crystal & symmetry & functional & electronic mean free path ℓ (300 K, phonon scattering only) [nm] & phonon-limited electrical resistivity at 300 K [μΩ cm] \\
\hline
FeCo3Ni4 & P4/mmm & phonons alone in PBEsol, with the spins held in order, at 300 K & 66.9 & 2.02 \\
FeMnNi6 & P4/mmm, #123 & phonons alone in PBEsol, with the spins held in order, at 300 K & 45.0 & 3.04 \\
B3Co10Fe & Fm-3m, #225 & phonons alone in PBEsol, with the spins held in order, at 300 K & 15.5 & 39.12 \\